Simulation summary

Within GGA-PBE, WNiSi in Amm2 is found to have a density of states within about 0.4 eV of the Fermi level of 0.609 states/eV per atom.

HfZrNbN3 in P-3m1 (-3% biaxial strain in the (0001) plane) was studied in GGA-PBE, where its density of states within about 0.4 eV of the Fermi level equals 0.317 states/eV per atom.

Within BLYP, Sn<sub>7</sub>Si<sub>5</sub> in P3m1 (-2.4% [11-20] uniaxial strain) (remark: doubtful: the k-mesh, or the interpolation on it, may be too coarse) is found to have a density of states within about 0.4 eV of the Fermi level of 0.189 states/eV per atom.

Within GGA-PBE, WMo<sub>5</sub>N<sub>6</sub> in C2/m ([100], [010] shear strain component = +3%) is found to have a density of states within about 0.4 eV of the Fermi level of 0.487 states/eV per atom, an energy relative to the unstrained cell of 7.199 meV/atom and a shear stress of 7.651 GPa.

Within r²SCAN, TaVSi<sub>4</sub> in P2 (biaxially strained by -1% in the (100) plane) is found to have a density of states within about 0.4 eV of the Fermi level of 0.345 states/eV per atom.

Within GGA-PBE, KTiH<sub>3</sub> in Pm-3m (keeping the KVH<sub>3</sub> lattice) (remark: doubtful) is found to have a density of states within about 0.4 eV of the Fermi level of 0.686 states/eV per atom.

AuAlTe2 in P-6m2 (at 2 GPa) was studied in GGA-PBE, where its density of states within about 0.4 eV of the Fermi level equals 0.428 states/eV per atom.

Within rev-vdW-DF2, V4SeTe7 in P3m1 is found to have a density of states within about 0.4 eV of the Fermi level of 0.591 states/eV per atom, a spin polarisation near the Fermi level of -15.86 % and a largest spin moment on one atom of 0.874 μB.